Calculations on Na₂NiVO₄ (sodium nickel vanadium oxide) in C2/m, #12 with SevenNet-0 (machine-learned potential) yield a Hill shear modulus of 51.39 GPa and a Young's modulus (Voigt–Reuss–Hill average) of 132.1 GPa.
Calculations on Ca₃AsBr₃ in Pm3̄m, #221 with r²SCAN yield a Hill shear modulus of 25.42 GPa, a Young's modulus (Voigt–Reuss–Hill average) of 62.40 GPa, a C11 of 89.51 GPa, a C12 of 12.45 GPa and a C44 of 19.13 GPa.
With PET-OMat-S (machine-learned potential), we obtain for Cu3CoNi2P3 in Amm2 a Hill shear modulus of 35.45 GPa and a Young's modulus (Voigt–Reuss–Hill average) of 99.29 GPa.
With PET-OMAD-S (machine-learned potential), we obtain for Hf₃ZrTi₂N₆ (hafnium zirconium titanium nitride) in Pm, #6 a Hill shear modulus of 146.1 GPa, a Young's modulus (Voigt–Reuss–Hill average) of 365.7 GPa, a Poisson's ratio (Hill) of 0.251, a polycrystalline longitudinal sound velocity of 6.521 km s⁻¹, an isotropic aggregate VS of 3.759 km s⁻¹ and a Debye temperature from elastic constants of 562.3 K.
Calculations on Mo₂SiGe₃ in Amm2, #38 with PET-OMat-S (machine-learned potential) yield a Hill shear modulus of 132.4 GPa and a Young's modulus (Voigt–Reuss–Hill average) of 312.7 GPa.
Calculations on YSc₂InN₄ (yttrium scandium indium nitride) in P4/mmm, #123 with PBE yield a Hill shear modulus of 120.5 GPa, a Young's modulus (Voigt–Reuss–Hill average) of 293.3 GPa, a C11 of 314.8 GPa, a C12 of 101.7 GPa, a C13 of 102.9 GPa and a C33 of 310.4 GPa.
Calculations on AuS (gold monosulfide) in Fm3̄m, #225 with MACE-MPA-0 (machine-learned potential) yield a Hill shear modulus of 24.82 GPa, a Young's modulus (Voigt–Reuss–Hill average) of 69.20 GPa, an E − EWZ of -31.97 meV/atom, a Poisson's ratio (Hill) of 0.394, a polycrystalline longitudinal sound velocity of 3.699 km s⁻¹ and an isotropic aggregate VS of 1.546 km s⁻¹.
With GFN1-xTB (tight binding), we obtain for zinc blende SiGe a Hill shear modulus of 38.81 GPa, a Young's modulus (Voigt–Reuss–Hill average) of 99.55 GPa and an energy relative to the P3m1 phase of 1.09 meV/atom.
Calculations on the Ta-W compound TaW₂ in Fmmm, #69 with CHGNet 0.3.0 (machine-learned potential) yield a Hill shear modulus of 44.26 GPa, a Young's modulus (Voigt–Reuss–Hill average) of 126.2 GPa, a Poisson's ratio (Hill) of 0.425, a polycrystalline longitudinal sound velocity of 4.337 km s⁻¹, an isotropic aggregate VS of 1.564 km s⁻¹ and a Debye temperature from elastic constants of 206.6 K.
Calculations on Ba₁₀InAl₁₀Sb (barium indium aluminum antimonide) in Pmm2, #25 with MACE-MPA-0 (machine-learned potential) yield a Hill shear modulus of 18.13 GPa, a Young's modulus (Voigt–Reuss–Hill average) of 45.33 GPa, a Poisson's ratio (Hill) of 0.250, a polycrystalline longitudinal sound velocity of 3.532 km s⁻¹, an isotropic aggregate VS of 2.040 km s⁻¹ and a Debye temperature from elastic constants of 211.2 K.
Calculations on Sn₂CO₆ in C2, #5 with PBEsol yield a Hill shear modulus of 14.61 GPa, a Young's modulus (Voigt–Reuss–Hill average) of 37.97 GPa, a polycrystalline longitudinal sound velocity of 3.092 km s⁻¹, an isotropic aggregate VS of 1.655 km s⁻¹ and a Debye temperature from elastic constants of 240.7 K.
With PET-OMAD-S (machine-learned potential), we obtain for HfNbN₂ (hafnium niobium nitride) in P6̄m2, #187 a Hill shear modulus of 137.9 GPa, a Young's modulus (Voigt–Reuss–Hill average) of 352.5 GPa, a C11 of 459.6 GPa, a C12 of 167.4 GPa, a C13 of 167.3 GPa and a C33 of 458.8 GPa.
Calculations on Zr₃GeO₈ in Cmmm, #65 (using the Sn₃GeO₈ cell parameters) with MACE-MPA-0 (machine-learned potential) yield a Hill shear modulus of 84.25 GPa, a Young's modulus (Voigt–Reuss–Hill average) of 225.2 GPa, a Poisson's ratio (Hill) of 0.337, a polycrystalline longitudinal sound velocity of 7.850 km s⁻¹, an isotropic aggregate VS of 3.894 km s⁻¹ and a Debye temperature from elastic constants of 571.3 K.
Calculations on Li₂AgP (lithium silver phosphide) in P6₃/mmc, #194 with MACE-MPA-0 (machine-learned potential) yield a Hill shear modulus of 24.31 GPa, a Young's modulus (Voigt–Reuss–Hill average) of 63.26 GPa, a C11 of 104.6 GPa, a C12 of 64.98 GPa, a C13 of 13.07 GPa and a C33 of 97.31 GPa.
As measured, Si (Fd-3m) has a shear modulus of 68.9 GPa, a Young's modulus of 162 GPa, a Poisson's ratio of 0.27 (298 K), a Vickers hardness of 11.7 GPa (175 g load) and a longitudinal speed of sound of 9 km/s (293 K). With PET-OMat-S (machine-learned potential), we obtain for silicon-XII a Hill shear modulus of 55.10 GPa, a Young's modulus (Voigt–Reuss–Hill average) of 133.5 GPa, an energy relative to the Cmcm phase of 80.29 meV/atom, a Poisson's ratio (Hill) of 0.212, an empirically estimated Vickers hardness of 8.320 GPa and a polycrystalline longitudinal sound velocity of 7.679 km s⁻¹.
With SevenNet-0 (machine-learned potential), we obtain for HgBe₃S₄ (mercury beryllium sulfide) in Cm, #8 a Hill shear modulus of 31.03 GPa and a Young's modulus (Voigt–Reuss–Hill average) of 80.70 GPa.
Experimentally, Sn (I41/amd) has a shear modulus of 21 GPa and a Young's modulus of 55 GPa (298 K). With optB86b-vdW, we obtain for hexagonal diamond tin a Hill shear modulus of 21.34 GPa, a Young's modulus (Voigt–Reuss–Hill average) of 54.29 GPa, a C11 of 71.43 GPa, a C12 of 28.28 GPa, a C13 of 18.33 GPa and a C33 of 84.46 GPa.
With PET-OMat-S+D3(BJ) (machine-learned potential), we obtain for BiSrO₂Cl in Cmcm, #63 (using the SrBiO₂Br cell parameters) a Hill shear modulus of 18.71 GPa, a Young's modulus (Voigt–Reuss–Hill average) of 48.05 GPa, a Poisson's ratio (Hill) of 0.284, a polycrystalline longitudinal sound velocity of 3.284 km s⁻¹, an isotropic aggregate VS of 1.803 km s⁻¹ and a Debye temperature from elastic constants of 216.9 K.
With PET-OMat-S (machine-learned potential), we obtain for the Nb-Ru-Co-Ni compound NbRuCoNi in Pmmm, #47 a Hill shear modulus of 111.7 GPa, a Young's modulus (Voigt–Reuss–Hill average) of 285.7 GPa, a Poisson's ratio (Hill) of 0.279, a polycrystalline longitudinal sound velocity of 6.093 km s⁻¹, an isotropic aggregate VS of 3.374 km s⁻¹ and a Debye temperature from elastic constants of 473.7 K.
With PET-OMat-S (machine-learned potential), we obtain for Ge2Sc2Te5 in P-3m1 a Hill shear modulus of 14.41 GPa, a Young's modulus (Voigt–Reuss–Hill average) of 38.01 GPa, a C11 of 69.30 GPa, a C12 of 27.70 GPa, a C13 of 20.91 GPa and a C33 of 45.54 GPa.
With EAM (force field), we obtain for PdFe5 in P-6m2 a Hill shear modulus of 37.85 GPa, a Young's modulus (Voigt–Reuss–Hill average) of 102.5 GPa, a C11 of 176.5 GPa, a C12 of 118.6 GPa, a C13 of 65.39 GPa and a C33 of 206.3 GPa.
Calculations on HfZr6VN8 in P2/m with PET-OMat-S (machine-learned potential) yield a Hill shear modulus of 129.2 GPa, a Young's modulus (Voigt–Reuss–Hill average) of 328.0 GPa, a Poisson's ratio (Hill) of 0.270, a polycrystalline longitudinal sound velocity of 7.216 km s⁻¹, an isotropic aggregate VS of 4.052 km s⁻¹ and a Debye temperature from elastic constants of 590.9 K.
With PET-OMat-S (machine-learned potential), we obtain for Cd₅S₄Se in Cm, #8 a Hill shear modulus of 17.13 GPa, a Young's modulus (Voigt–Reuss–Hill average) of 46.22 GPa, a Poisson's ratio (Hill) of 0.349, a polycrystalline longitudinal sound velocity of 3.943 km s⁻¹, an isotropic aggregate VS of 1.898 km s⁻¹ and a Debye temperature from elastic constants of 212.1 K.
Calculations on Ta3Nb5C8 in P3m1 with PET-OMat-S (machine-learned potential) yield a Hill shear modulus of 95.77 GPa, a Young's modulus (Voigt–Reuss–Hill average) of 256.9 GPa, a C11 of 432.9 GPa, a C12 of 177.9 GPa, a C13 of 157.9 GPa and a C33 of 595.5 GPa.